DFT results

Q: What does HSE06 give for Rb<sub>3</sub>PbF<sub>6</sub> (P2<sub>1</sub>/c)?
A: The computed least direct gap is 1.43 eV, the density is 4.38 g/cm³ and the energy above competing phases is 33 meV/atom.

Q: What does HSE06 give for orthorhombic perovskite lanthanum chromium oxide?
A: The computed least direct gap is 4.44 eV and the computed band gap with spin-orbit coupling is 4.40 eV.
In experiments on LaCrO3 (Pnma), the optical gap is 3.4 eV (orthorhombic, optical measurement) and the band gap is 3.21 eV (powder).

Task: estimate the HSE06 result for CaTiO<sub>3</sub> (R-3).
Answer: computed least direct gap 5.47 eV, density 3.74 g/cm³ and energy above competing phases 34 meV/atom
Measurements on CaTiO3 (orthorhombic perovskite, Pnma) find a smallest direct gap of 3.5 eV (Gamma-Gamma, approximate). Measurements on CaTiO3 (perovskite, Pnma) find a density of 4 g/cm³ (specific gravity).

Q: What does r2SCAN give for KGaTe<sub>2</sub> (Fdd2)?
A: The computed least direct gap is 1.92 eV.